[r2SCAN] rhombohedral TiNb3O6 in R-3, Ti 2p core-level photoemission, reference: titanium, in space group 194: binding energy from the valence band top = 456.50 eV, binding energy shift = 2.70 eV, initial state part of the shift = 2.14 eV, screening part of the shift = 0.56 eV
[r2SCAN] stannite Cu2HgGeS4 in I-42m, Hg 4f core-level photoemission, reference: mercury, in space group 166: binding energy from the valence band top = 100.16 eV, binding energy shift = 0.26 eV, initial state part of the shift = -0.24 eV, screening part of the shift = 0.50 eV
[HSE06] rhombohedral La4Ti3O12 in R-3, La 3d5/2 core-level photoemission: binding energy from the valence band top = 827.17 eV
[r2SCAN] monoclinic Sr3W2O9 in C2/c, W 4f core-level photoemission, reference: tungsten, in space group 229: binding energy from the valence band top = 32.96 eV, binding energy shift = 1.56 eV, initial state part of the shift = -0.02 eV, screening part of the shift = 1.58 eV
[r2SCAN] triclinic C14H18Ag2I4N2 in P-1, I 3d core-level photoemission, reference: PbI2, in space group 164: binding energy from the valence band top = 617.87 eV, binding energy shift = 0.17 eV, initial state part of the shift = -0.28 eV, screening part of the shift = 0.46 eV
[HSE06] orthorhombic ZnBe2S3 in Fdd2, Zn 2p3/2 core-level photoemission: binding energy from the valence band top = 1017.77 eV
[HSE06] tetragonal BeGeAs2 in I-42d, As 3d5/2 core-level photoemission: binding energy from the valence band top = 40.33 eV
[HSE06] beta-NaFeO2-type ZnGeN2, N 1s core-level photoemission: binding energy from the valence band top = 394.82 eV
[r2SCAN+U] monoclinic CsCrCl3 in C2/c, Cs 3d5/2 core-level photoemission: binding energy from the valence band top = 723.78 eV
[HSE06] tetragonal BaLa2PtO5 in P4/mbm, La 3d5/2 core-level photoemission: binding energy from the valence band top = 827.15 eV
[HSE06] mullite-type Bi2Ga4O9, O 1s core-level photoemission: binding energy from the valence band top = 526.88 eV
[r2SCAN] zinc-blende MgS, Mg 2p core-level photoemission, reference: magnesium, in space group 194: binding energy from the valence band top = 48.72 eV, binding energy shift = -0.78 eV, initial state part of the shift = -2.46 eV, screening part of the shift = 1.68 eV
[r2SCAN] monoclinic Ag2ZnSiO4 in Pc, Si 2p core-level photoemission, reference: silicon, in space group 227: binding energy from the valence band top = 99.76 eV, binding energy shift = 0.97 eV, initial state part of the shift = -0.83 eV, screening part of the shift = 1.80 eV
[HSE06] kesterite Cu2ZnSnS4, Sn 3d5/2 core-level photoemission: binding energy from the valence band top = 483.34 eV
[HSE06] pre-perovskite PbTiO3, O 1s core-level photoemission: binding energy from the valence band top = 526.90 eV
[r2SCAN] nine-layer rhombohedral BaRuO3, Ba 3d core-level photoemission, reference: barium, in space group 229: binding energy from the valence band top = 779.46 eV, binding energy shift = -1.04 eV, initial state part of the shift = -2.50 eV, screening part of the shift = 1.46 eV